DFT results

* tetragonal cesium uranate (I4/mmm): r2SCAN+D4 volume 20.5 Å³ per atom
* trigonal BaPb$_2$Te$_3$ (P$\bar{3}$m1): GW (G0W0@HSE06) calculated smallest direct gap 1.975 eV, median energy of the optical transitions 3.593 eV
* monoclinic C$_5$FeO$_5$ (C2/c), at 2 GPa: HSE06+D3 longest distance from Fe to its first shell of neighbours 1.791 Å, change in volume -12.97 %
* perovskite yttrium scandate, -3% uniaxial strain along [001]: TASK onset of strong absorption (10 per μm) 6.156 eV, reflectance at 589 nm 10.75 %, refractive index at 589 nm 1.975, extinction coefficient at 589 nm 0.000, refractive index at 193 nm 2.796, extinction coefficient at 193 nm 0.387
* trigonal Cs$_2$La$_2$SSe$_3$ (P3m1): PBEsol bulk modulus 36 GPa
* orthorhombic Cu$_3$In$_2$ (Cmce): PBEsol volume 15.9 Å³ per atom
* triclinic C$_{10}$H$_{10}$Br$_2$N$_2$ (P$\bar{1}$): EV93 electron effective mass 2.41 electron masses
* tetragonal Co$_4$CuSn$_5$ (P4/mmm): PBEsol volume 15.7 Å³ per atom